Relaxed structures from a DFT study of these cases:
- cleavage on the (100) plane of CdSe (F-43m)
- the (100) surface of CdSe (F-43m)

They can include metastable forms, forms that only their symmetry keeps from distorting, and reference structures, such as a clean host or a free molecule. Many lattices were held, and may come from another functional. Learned potentials proposed many of the starting structures, and made any amorphous part.

The crystal (CdSe), relaxed in r2SCAN with the lattice free:
{"group": "F-43m", "cell": {"a": 6.13}, "sites": [["Cd", "4a", 0, 0, 0], ["Se", "4d", 0.25, 0.25, 0.75]]}

A slab (6 Cd and 6 Se atoms), relaxed in r2SCAN with the first 4 atoms held:
12
Lattice="4.3345 0 0 0 4.3345 0 0 0 29.4" pbc="T T F"
Cd 2.167 2.167 12.38
Se 0 2.167 13.912
Cd 0 0 15.445
Se 2.167 0 16.977
Cd 2.167 2.167 6.169
Se 0 2.167 7.69
Cd 0 0 9.308
Se 2.167 0 10.802
Cd 2.167 2.167 18.557
Se 0 2.167 20.037
Cd 0 0 21.653
Se 2.167 0 23.094

A slab (6 Cd and 6 Se atoms), relaxed in r2SCAN with the first 4 atoms held:
12
Lattice="4.3345 0 0 0 4.3345 0 0 0 29.4" pbc="T T F"
Cd 2.167 2.167 12.38
Se 0 2.167 13.912
Cd 0 0 15.445
Se 2.167 0 16.977
Cd 2.167 3.817 7.176
Se 0 2.113 7.443
Cd 0 0.064 9.265
Se 2.167 0 10.784
Cd 2.167 2.167 18.572
Se 0 2.166 20.041
Cd 0 4.333 21.666
Se 2.167 4.334 23.107

A slab (6 Cd and 6 Se atoms, net moment 1.7 μB), relaxed in r2SCAN with the first 4 atoms held:
12
Lattice="4.3345 0 0 0 4.3345 0 0 0 29.4" pbc="T T F"
Cd 2.167 2.167 12.38
Se 0 2.167 13.912
Cd 0 0 15.445
Se 2.167 0 16.977
Cd 2.167 2.167 6.181
Se 0 2.167 7.722
Cd 0 0 9.314
Se 2.167 0 10.805
Cd 2.167 2.167 18.553
Se 0 2.167 20.038
Cd 0 0 21.624
Se 2.167 0 23.116

A slab (6 Cd and 6 Se atoms, net moment 0.9 μB), relaxed in r2SCAN with the first 4 atoms held:
12
Lattice="4.3345 0 0 0 4.3345 0 0 0 29.4" pbc="T T F"
Cd 2.167 2.167 12.38
Se 0 2.167 13.912
Cd 0 0 15.445
Se 2.167 0 16.977
Cd 2.161 3.839 7.166
Se 4.324 2.119 7.45
Cd 4.333 0.054 9.265
Se 2.165 0 10.789
Cd 2.165 2.167 18.564
Se 4.333 2.169 20.039
Cd 0.008 0 21.637
Se 2.173 0.075 23.117

The crystal (CdSe), relaxed in PBEsol with the lattice free:
{"group": "F-43m", "cell": {"a": 6.082}, "sites": [["Cd", "4a", 0, 0, 0], ["Se", "4c", 0.25, 0.25, 0.25]]}

A slab (12 Cd and 12 Se atoms, net moment 1.7 μB), relaxed in r2SCAN with the first 8 atoms held:
24
Lattice="4.3345 -4.3345 0 4.3345 4.3345 0 0 0 29.4" pbc="T T F"
Cd 2.167 -2.167 12.38
Cd 2.167 2.167 12.38
Se 4.335 -2.167 13.912
Se 4.335 2.167 13.912
Cd 0 0 15.445
Cd 4.335 0 15.445
Se 2.167 0 16.977
Se 6.502 0 16.977
Cd 2.167 -0.508 7.171
Cd 6.502 -0.508 7.171
Se 4.335 -2.218 7.448
Se 4.335 2.117 7.448
Cd 4.335 -4.272 9.265
Cd 4.335 0.063 9.265
Se 2.167 0 10.789
Se 6.502 0 10.789
Cd 2.167 -2.167 18.565
Cd 2.167 2.167 18.565
Se 4.335 -2.168 20.039
Se 4.335 2.167 20.039
Cd 0 -0.001 21.636
Cd 4.335 -0.001 21.636
Se 2.167 0 23.12
Se 6.502 0 23.12

A slab (12 Cd and 12 Se atoms, net moment 1.7 μB), relaxed in r2SCAN with the first 8 atoms held:
24
Lattice="0 4.3345 0 -8.669 0 0 0 0 29.4" pbc="T T F"
Cd -6.502 2.167 12.38
Cd -2.167 2.167 12.38
Se -4.334 2.167 13.912
Se 0 2.167 13.912
Cd -4.334 0 15.445
Cd 0 0 15.445
Se -6.502 0 16.977
Se -2.167 0 16.977
Cd -6.502 3.826 7.171
Cd -2.167 3.826 7.171
Se -4.334 2.117 7.448
Se 0 2.117 7.448
Cd -4.334 0.063 9.265
Cd 0 0.063 9.265
Se -6.502 0 10.789
Se -2.167 0 10.789
Cd -6.502 2.167 18.565
Cd -2.167 2.167 18.565
Se -4.334 2.167 20.039
Se 0 2.167 20.039
Cd -4.334 4.334 21.636
Cd 0 4.334 21.636
Se -6.502 0 23.12
Se -2.167 0 23.12

A slab (12 Cd and 12 Se atoms), relaxed in r2SCAN with the first 6 atoms held:
24
Lattice="0 4.3345 0 -8.669 0 0 0 0 30.9" pbc="T T F"
Se -4.335 2.165 13.912
Se 0 2.165 13.912
Cd -4.335 4.333 15.445
Cd 0 4.333 15.445
Se -6.502 4.333 16.977
Se -2.167 4.333 16.977
Cd -6.503 2.165 7.71
Se -4.053 2.165 7.711
Se -0.284 2.165 7.72
Cd -4.203 4.333 9.282
Cd -0.13 4.333 9.291
Se -6.499 4.333 10.748
Se -2.171 4.333 10.943
Cd -6.507 2.165 12.34
Cd -2.163 2.165 12.425
Cd -6.684 2.165 18.506
Cd -1.987 2.165 18.508
Se -4.336 2.165 19.733
Se -0.001 2.165 20.263
Cd -4.337 4.333 21.168
Cd -0.004 4.333 21.92
Se -6.184 4.333 23.143
Se -2.492 4.333 23.144
Cd -4.339 2.165 23.385

A slab (12 Cd and 12 Se atoms, net moment 1.7 μB), relaxed in r2SCAN with the first 8 atoms held:
24
Lattice="4.3345 0 0 0 8.669 0 0 0 29.4" pbc="T T F"
Cd 2.167 2.167 12.38
Cd 2.167 6.502 12.38
Se 0 2.167 13.912
Se 0 6.502 13.912
Cd 0 0 15.445
Cd 0 4.335 15.445
Se 2.167 0 16.977
Se 2.167 4.335 16.977
Cd 2.167 3.826 7.171
Cd 2.167 8.161 7.171
Se 0 2.117 7.448
Se 0 6.451 7.448
Cd 0 0.063 9.265
Cd 0 4.397 9.265
Se 2.167 0 10.789
Se 2.167 4.334 10.789
Cd 2.167 2.167 18.565
Cd 2.167 6.502 18.565
Se 0 2.167 20.039
Se 0 6.501 20.039
Cd 0 -0.001 21.636
Cd 0 4.334 21.636
Se 2.167 0 23.12
Se 2.167 4.334 23.12

A slab (12 Cd and 12 Se atoms), relaxed in r2SCAN with the first 8 atoms held:
24
Lattice="4.3345 0 0 0 8.669 0 0 0 29.4" pbc="T T F"
Cd 2.167 2.167 12.38
Cd 2.167 6.502 12.38
Se 0 2.167 13.912
Se 0 6.502 13.912
Cd 0 0 15.445
Cd 0 4.335 15.445
Se 2.167 0 16.977
Se 2.167 4.335 16.977
Cd 2.157 3.013 6.518
Cd 2.179 5.658 6.521
Se 4.327 2.075 7.755
Se 0.009 6.593 7.76
Cd 0 4.331 9.25
Cd 4.332 0.001 9.373
Se 2.168 4.333 10.818
Se 2.165 0.001 10.882
Cd 2.169 2.167 18.401
Cd 2.169 6.5 18.626
Se 0.002 2.168 19.806
Se 0.001 6.502 20.312
Cd 0 0.237 21.579
Cd 0 4.097 21.581
Se 2.168 0.962 23.059
Se 2.167 3.369 23.059

A slab (12 Cd and 12 Se atoms), relaxed in r2SCAN with the first 6 atoms held:
24
Lattice="4.3345 -4.3345 0 4.3345 4.3345 0 0 0 30.9" pbc="T T F"
Se 4.336 -2.166 13.912
Se 4.336 2.168 13.912
Cd 0.001 0.001 15.444
Cd 4.336 0.001 15.444
Se 2.169 0.001 16.977
Se 6.503 0.001 16.977
Cd 2.169 2.168 7.563
Se 4.059 -2.166 7.725
Se 4.613 2.168 7.725
Cd 0.001 0.001 9.297
Cd 4.336 0.001 9.297
Se 2.169 0.02 10.847
Se 6.503 -0.018 10.847
Cd 2.169 -2.166 12.366
Cd 2.169 2.168 12.393
Cd 2.169 -2.166 18.496
Cd 2.169 2.168 18.523
Se 4.317 -2.166 20.042
Se 4.355 2.168 20.042
Cd 0.001 0.001 21.592
Cd 4.336 0.001 21.592
Se 6.503 -0.276 23.164
Se 2.169 0.278 23.164
Cd 2.169 -2.166 23.325
